Crystal, Symmetry, System, Method, Result
HfNiSi, F-43m, (001)-plane biaxial strain: -2.25%, PW91, V/N 15.8 Å^3/atom
half-Heusler TiPtGe, -, -, PBEsol, V/N 17.2 Å^3/atom
CuZn4As3, P-6m2, -, PBE, V/N 18.1 Å^3/atom
AuAg3, Pmmn, [010] axis strained uniaxially by +2.4%, PET-OMat-S (machine-learned potential), E_strain 2.968 meV atom⁻¹; uniaxial stress (tension positive) 2.230 GPa